Computed values

When the reaction Sn* + F* + SiBr4(g) → SnBr* + SiFBr3(g) at a top Sn atom (originally bonded to 5 O and 1 F) on fluorinated (110) face of rutile-phase SnO₂ carrying 9.3 fluorine atoms per square nanometer (1.29 nm² supercell) is calculated with r²SCAN+rVV10 (remark: not checked against measurements; sensitive to the slab's thickness), the reaction energy of the ligand's uptake is -0.92 eV.
We ran rev-vdW-DF2//r²SCAN+rVV10 on the reaction Sc(tfac)2* + F* + Htfac(g) → Sc(tfac)3* + HF(g) (tfac = trifluoroacetylacetonate) at a top Sc atom (originally bonded to 5 F) on ScF₃(100) at its fivefold site (1.62 nm² supercell) (remark: not checked against measurements; a state may be metastable; crowded by its periodic images; includes a rearrangement of the surface) and found that its reaction energy of the ligand's uptake is 1.59 eV.
We ran ωB97M-V//r²SCAN+rVV10 on the reaction Hf(NMe2)3* + F* + HNMe2(g) → Hf(NMe2)4* + HF(g) at a top Hf atom (originally bonded to 6 F) on amorphous HfF₄ (1.39 nm² supercell) (remark: not checked against measurements; a state may be metastable; one site of one small amorphous model) and found that its reaction energy of the ligand's uptake is 2.19 eV.
We ran ωB97M-V//r²SCAN+rVV10 on the reaction In* + F* + CH3SH(g) → In(SCH3)* + HF(g) at a top In atom (originally bonded to 6 F) on InF₃ surface with (011̄2) orientation (1.17 nm² supercell) (remark: not checked against measurements) and found that its reaction energy of the ligand's uptake is -0.28 eV.
We ran RPBE//r²SCAN+rVV10 on the reaction Al(NH2)2* + F* + NH3(g) → Al(NH2)3* + HF(g) at a top Al atom (originally bonded to 3 O and 3 F) on fluorinated α-Al₂O₃ (0001) surface with an F coverage of 15.3 nm⁻² (1.37 nm² supercell) (remark: not checked against measurements; a state may be metastable) and found that its reaction energy of the ligand's uptake is 1.19 eV.
When the reaction YCl3(N2H4)* + N2H4(g) → YCl3(N2H4)2* at a top Y atom (originally bonded to 5 O) on bare bixbyite Y₂O₃(111) surface (1.94 nm² supercell) is calculated with rev-vdW-DF2//r²SCAN+rVV10 (remark: not checked against measurements; a state may be metastable), the reaction energy of the ligand's uptake is -0.83 eV.
When the reaction Ca* + F* + C2H6(g) → Ca(C2H5)* + HF(g) at a top Ca atom (originally bonded to 7 F) on CaF₂ surface with (111) orientation (1.52 nm² supercell) is calculated with ωB97M-V//r²SCAN+rVV10 (remark: not checked against measurements), the reaction energy of the ligand's uptake is 3.29 eV.
We ran rev-vdW-DF2//r²SCAN+rVV10 on the reaction Cr(CH3)* + F* + CH4(g) → Cr(CH3)2* + HF(g) at a top Cr atom (originally bonded to 5 F) on CrF₃(011̄2) at its fivefold site (1.27 nm² supercell) (remark: not checked against measurements; a state may be metastable; its electronic state is in doubt) and found that its reaction energy of the ligand's uptake is 2.26 eV.
When the reaction Al(CF3COO)* + F* + CF3COOH(g) → Al(CF3COO)2* + HF(g) at the added Al atom (originally bonded to 5 F) on α-AlF₃(011̄2) + 1 AlF₃ (1.92 nm² supercell) is calculated with RPBE//r²SCAN+rVV10 (remark: not checked against measurements; a state may be metastable), the reaction energy of the ligand's uptake is 0.04 eV.
We ran RPBE//r²SCAN+rVV10 on the reaction Zr(C2H5)* + F* + C2H6(g) → Zr(C2H5)2* + HF(g) at a top Zr atom (originally bonded to 6 F) on amorphous ZrF₄ (1.39 nm² supercell) (remark: not checked against measurements; one site of one small amorphous model) and found that its reaction energy of the ligand's uptake is 2.66 eV.
We ran r²SCAN+rVV10 on the reaction Ga* + F* + HNMe2(g) → Ga(NMe2)* + HF(g) at the added Ga atom (originally bonded to 6 F) on GaF3(01-12) with one added GaF3 unit (2.01 nm² cell) (remark: not checked against measurements; a state may be metastable) and found that its reaction energy of the ligand's uptake is -0.37 eV.
When the reaction Hf(Me2amd)* + F* + H(Me2amd)(g) → Hf(Me2amd)2* + HF(g) (Me2amd = N,N'-dimethylacetamidinate) at a top Hf atom (originally bonded to 6 F; already out on the surface, 6.3 Å from its lattice site) on fluorinated monoclinic HfO₂(1̄11) surface at a F coverage of 18.3 nm⁻² (for a reconstructed variant of the surface, lateral cell area 1.31 nm²) is calculated with HSE06-D3(BJ)//r²SCAN+rVV10 (remark: not checked against measurements; includes a rearrangement of the surface; the surface has many rebuilt forms, and lower ones may exist; the surface is metastable, as it has a lower form), the reaction energy of the ligand's uptake is -0.84 eV.
When the reaction La* + Cl* + HCOOH(g) → La(HCOO)* + HCl(g) at a top La atom (originally bonded to 8 Cl) on LaCl3(10-10) (1.96 nm² cell) is calculated with r²SCAN+rVV10 (remark: not checked against measurements), the reaction energy of the ligand's uptake is -0.33 eV.
When the reaction MnBr* + Cl* + HBr(g) → MnBr2* + HCl(g) at a top Mn atom (originally bonded to 5 Cl) on MnCl₂ surface with (101̄4) orientation (1.58 nm² supercell) is calculated with ωB97M-V//r²SCAN+rVV10 (remark: not checked against measurements), the reaction energy of the ligand's uptake is -0.11 eV.
When the reaction Zn* + SMe2(g) → Zn(SMe2)* at a top Zn atom (originally bonded to 4 Cl) on exposed (100) plane of delta-phase ZnCl₂ (1.82 nm² supercell) is calculated with rev-vdW-DF2//r²SCAN+rVV10 (remark: not checked against measurements), the reaction energy of the ligand's uptake is -0.66 eV.
We ran rev-vdW-DF2//r²SCAN+rVV10 on the reaction ZrH3* + F* + SiH4(g) → ZrH4* + SiH3F(g) at a top Zr atom (originally bonded to 6 F) on (1̄11)-oriented β-ZrF₄ surface (1.80 nm² supercell) (remark: not checked against measurements) and found that its reaction energy of the ligand's uptake is 0.28 eV.
We ran HSE06-D3(BJ)//r²SCAN+rVV10 on the reaction Si(dmae)* + Hdmae(g) → Si(dmae)2* + H* (on O) (dmae = 2-dimethylaminoethoxide) at a top Si atom (originally bonded to 4 O) on amorphous SiO₂ with a free OH coverage of 1.4 per nm² (1.45 nm² supercell) (remark: not checked against measurements; a state may be metastable; another Si also takes a fifth neighbour, which the equation doesn't show; one patch of a glass that a learned potential made; the site is in a strained three-membered ring; the surface is metastable, as it has a lower form) and found that its reaction energy of the ligand's uptake is -0.99 eV.
When the reaction Cu(OH)* + Cl* + H2O(g) → Cu(OH)2* + HCl(g) at a top Cu atom (originally bonded to 4 Cl) on CuCl₂ surface with (001) orientation (1.67 nm² supercell) is calculated with r²SCAN+rVV10 (remark: not checked against measurements; a lower magnetic state may exist), the reaction energy of the ligand's uptake is 0.47 eV.
When the reaction Ba(CH3)* + F* + Al(CH3)3(g) → Ba(CH3)2* + AlF(CH3)2(g) at a top Ba atom (originally bonded to 7 F) on BaF2(111) (1.48 nm² cell) is calculated with ωB97M-V//r²SCAN+rVV10 (remark: not checked against measurements), the reaction energy of the ligand's uptake is 0.99 eV.
When the reaction Ti* + Hdmae(g) → Ti(dmae)* + H* (on O) (dmae = 2-dimethylaminoethoxide) at a top Ti atom (originally bonded to 5 O) on clean (101) surface of anatase TiO₂ (1.55 nm² supercell) is calculated with ωB97M-V//r²SCAN+rVV10 (remark: not checked against measurements), the reaction energy of the ligand's uptake is -2.10 eV.
When the reaction Pd* + Cl* + H(Me2amd)(g) → Pd(Me2amd)* + HCl(g) (Me2amd = N,N'-dimethylacetamidinate) at a top Pd atom (originally bonded to 4 Cl) on α-PdCl₂, (110) surface (1.55 nm² supercell) is calculated with r²SCAN+rVV10 (remark: not checked against measurements), the reaction energy of the ligand's uptake is 0.31 eV.
We ran ωB97M-V//r²SCAN+rVV10 on the reaction Mg(CH3COO)* + F* + CH3COOH(g) → Mg(CH3COO)2* + HF(g) at a top Mg atom (originally bonded to 5 F) on MgF₂ surface with (110) orientation (1.58 nm² supercell) (remark: not checked against measurements; a state may be metastable) and found that its reaction energy of the ligand's uptake is 0.04 eV.
We ran r²SCAN+rVV10 on the reaction Ga* + F* + Si(CH3)3(OCH3)(g) → Ga(OCH3)* + SiF(CH3)3(g) at a top Ga atom (originally bonded to 3 N and 3 F) on (0001) surface of GaN with an F : top-Ga ratio of 3 : 4 (1.40 nm² supercell) (remark: not checked against measurements; the polar slab has an unscreened field) and found that its reaction energy of the ligand's uptake is -0.79 eV.
When the reaction Ni(tfac)* + Htfac(g) → Ni(tfac)2* + 0.5 H2(g) (tfac = trifluoroacetylacetonate) at the added Ni atom (originally bonded to 3 Ni) on Ni(111) with an adatom (1.30 nm² cell) is calculated with rev-vdW-DF2//r²SCAN+rVV10 (remark: not checked against measurements; crowded by its periodic images), the reaction energy of the ligand's uptake is -1.48 eV.